First-principles data

SrScAs in P4/nmm, tetragonal by PET-OMat-S (machine-learned potential) => B0 21 GPa
Ti2IrSi2 in C2/m, monoclinic by PET-OMAD-S (machine-learned potential) => B0 168 GPa
Hf2TaSe6 in R-3, rhombohedral by rVV10 => B0 39 GPa
In3S4 in Fd-3m, cubic by PET-MAD-S 1.6 (machine-learned potential) => B0 61 GPa
MgTl2ZnF6 in P4/mmm, tetragonal by DFT (PBEsol) => B0 80 GPa
Sc2Hf2Zr in R-3m, rhombohedral by MACE-MPA-0 (machine-learned potential) => B0 61 GPa
Cu2HfS3 in P21/m, monoclinic by DFT (PBEsol) => B0 59 GPa
TiAu9 in C2/m, monoclinic by MACE-MPA-0 (machine-learned potential) => B0 133 GPa
VCr4Ir5 in P4/mmm, tetragonal by MACE-MPA-0 (machine-learned potential) => B0 261 GPa
CaPb2Br6 in C2/m, monoclinic by rVV10 => B0 21 GPa
Y3MoO6 in R-3, rhombohedral by PET-OMat-S (machine-learned potential) => B0 144 GPa
CsRbAg6Te4 in C2/m, monoclinic by HISS => B0 9 GPa
In4NPAs2 in Pmm2, orthorhombic by GFN1-xTB (tight binding) => B0 56 GPa
PdPt5NiSn in Pmmm, orthorhombic by SevenNet-0 (machine-learned potential) => B0 203 GPa
Mg4NiCu in P4/mcc by MACE-MPA-0 (machine-learned potential) => B0 54 GPa
Rh2CoAl in P3m1, trigonal by MACE-MPA-0 (machine-learned potential) => B0 181 GPa